{"compound": "β-NaFeO2-type lithium selenogallate", "method": "r2SCAN", "E_f [eV atom⁻¹]": -1.06}
{"compound": "LiSrCaAu", "space_group": "F-43m", "method": "r2SCAN", "E_f [eV atom⁻¹]": -0.37}
{"compound": "PtAu", "space_group": "P3m1", "method": "r2SCAN", "E_f [eV atom⁻¹]": 0.02}
{"compound": "NaGaSi2O6", "space_group": "C2/c", "method": "PBE", "E_f [eV atom⁻¹]": -2.42}
{"compound": "CaHgPdF6", "space_group": "R-3", "method": "r2SCAN", "E_f [eV atom⁻¹]": -2.31}
{"compound": "Sr(OH)2", "space_group": "Cmc21", "method": "r2SCAN+rVV10", "E_f [eV atom⁻¹]": -1.94, "experiment": "Sr(OH)2 (Pnma): formation enthalpy -959 kJ/mol (298 K)"}
{"compound": "NdAg5As2", "space_group": "P4/nmm", "method": "r2SCAN", "E_f [eV atom⁻¹]": -0.44}
{"compound": "IrSeI", "space_group": "Pnma", "method": "rev-vdW-DF2", "E_f [eV atom⁻¹]": -0.04}
{"compound": "Na5Cu2Ni3O10", "space_group": "P-1", "method": "r2SCAN+U", "E_f [eV atom⁻¹]": -1.29}
{"compound": "RbNa(NO3)2", "space_group": "P-6m2", "method": "r2SCAN", "E_f [eV atom⁻¹]": -1.01}
{"compound": "NaGeCl3", "space_group": "P63", "method": "HSEsol", "E_f [eV atom⁻¹]": -1.26}
{"compound": "CuSiB6", "space_group": "C2/m", "method": "r2SCAN+rVV10", "E_f [eV atom⁻¹]": 0.07}